Simulation summary

PBEsol on r²SCAN geometries run on Ni2Al3 in P-3m1, dissolved Pt, rich limits set by the pure elements or spontaneous vacancies, ignoring other compounds (remark: the same calculation in r2SCAN missed its lab check) finished: activation energy for Ni-vacancy-mediated diffusion at equilibrium under Ni-rich conditions, referenced to the most stable site = 4.60 eV, Q (V_Ni mechanism, equilibrium, Al-rich, from the most stable site) = 3.04 eV
PBEsol on r²SCAN geometries run on Ni₂Si in Pnma, Sn solute, rich limits set by the pure elements or spontaneous vacancies, ignoring other compounds (remark: the same calculation in r2SCAN missed its lab check; this route is in doubt) finished: activation energy for Ni-vacancy-mediated diffusion at equilibrium under Ni-rich conditions, referenced to the most stable site = 5.71 eV, Q (V_Ni mechanism, equilibrium, Si-rich, from the most stable site) = 1.96 eV